Computed values

We ran r²SCAN on Y2ZnRuO6 (space group P21/m) and found that its D_calc is 5.97 g/cm^3. We ran r2SCAN+U+rVV10 on TiSbO3(CO2) (space group Cm, No. 8) and found that its D_calc is 3.38 g/cm^3 and its formation energy ΔEcp relative to the most competing phases is 144 meV atom⁻¹. We ran r²SCAN on Cu2ScO4 (space group I41/a, No. 88) and found that its D_calc is 5.67 g/cm^3, its formation energy ΔEcp relative to the most competing phases is 6 meV atom⁻¹ and its cohesive energy of the solid is 5.11 eV atom⁻¹. We ran r²SCAN on GeNb2O5 (space group P-1) and found that its D_calc is 4.66 g/cm^3, its formation energy ΔEcp relative to the most competing phases is 74 meV atom⁻¹, its cohesive energy of the solid is 6.32 eV atom⁻¹ and its electronic density of states at the Fermi level N(EF) is 0.15 per eV per atom. We ran r2SCAN+rVV10 on IrSi2O6 (space group P-1, No. 2) (spin-unpolarized) and found that its D_calc is 5.20 g/cm^3, its cohesive energy of the solid is 6.01 eV atom⁻¹ and its electronic density of states at the Fermi level N(EF) is 0.121 per eV per atom. When Co3Rh2Pt (space group P6322) is calculated with r²SCAN, the D_calc is 12.41 g/cm^3, the formation energy ΔEcp relative to the most competing phases is 60 meV atom⁻¹, the cohesive energy of the solid is 5.14 eV atom⁻¹ and the electronic density of states at the Fermi level N(EF) is 0.94 per eV per atom. When Au8Bi (space group P4/nmm, No. 129) is calculated with r²SCAN, the D_calc is 17.31 g/cm^3, the cohesive energy of the solid is 3.29 eV atom⁻¹ and the electronic density of states at the Fermi level N(EF) is 0.269 per eV per atom. When TbTiTaN4 (space group P21/c) is calculated with r²SCAN, the D_calc is 9.12 g/cm^3 and the formation energy ΔEcp relative to the most competing phases is 9 meV atom⁻¹. When SnSe7 (space group P-3m1) is calculated with r2SCAN+rVV10, the D_calc is 5.61 g/cm^3, the formation energy ΔEcp relative to the most competing phases is 125 meV atom⁻¹ and the cohesive energy of the solid is 2.84 eV atom⁻¹. When Fe2Au5As3 (space group P21, No. 4) is calculated with r2SCAN+rVV10, the D_calc is 13.17 g/cm^3, the formation energy ΔEcp relative to the most competing phases is 109 meV atom⁻¹, the cohesive energy of the solid is 3.78 eV atom⁻¹ and the electronic density of states at the Fermi level N(EF) is 0.32 per eV per atom. We ran r2SCAN+U+rVV10 on CoSnF4 (space group P2/c) and found that its D_calc is 5.02 g/cm^3 and its formation energy ΔEcp relative to the most competing phases is 85 meV atom⁻¹. When ScB (space group P-6m2, No. 187) is calculated with r²SCAN, the D_calc is 3.40 g/cm^3, the formation energy ΔEcp relative to the most competing phases is 11 meV atom⁻¹, the cohesive energy of the solid is 5.78 eV atom⁻¹ and the electronic density of states at the Fermi level N(EF) is 0.38 per eV per atom.